Computed values

a (001)-oriented AgIn4 surface in I4/m (7.3 Å film) was studied in DFT-PBEsol (remark: doubtful: the cell's symmetry or starting geometry may have kept it from a lower structure), where its density of states within about 0.2 eV of the Fermi level equals 0.535 states/eV per atom. Within MS-PBEl, a (001)-oriented ZrFe4Si2 surface in P42/mnm (9.2 Å film) is found to have a density of states within about 0.2 eV of the Fermi level of 0.712 states/eV per atom, a spin polarisation near the Fermi level of -23.07 % and a largest spin moment on one atom of 2.726 μB. V3WCr in C2/m was studied in DFT-PBEsol, where its density of states within about 0.2 eV of the Fermi level equals 1.013 states/eV per atom. Within DFT-HSE06, Ti2FePt in P4/mmm is found to have a density of states within about 0.2 eV of the Fermi level of 0.546 states/eV per atom and a mean Fermi velocity of 3.499 10⁵ m/s.